{"compound": "cubic Nb (niobium)", "space_group": "Im-3m", "system": "(1 1 1) surface, slab thickness = 17.9 Å", "method": "PBE", "remark": "doubtful: it includes the strain energy of another functional's geometry", "surface formation energy [J/m^2]": 2.44, "observed": "Nb (Im-3m): mean surface energy = 2.1 J/m² (high temperature, printed temperature unit doubtful)"}
{"compound": "2H-WSSe", "system": "nanosheet, 2-layer-thick film", "method": "rev-vdW-DF2", "remark": "doubtful", "ionisation energy [eV]": 4.60}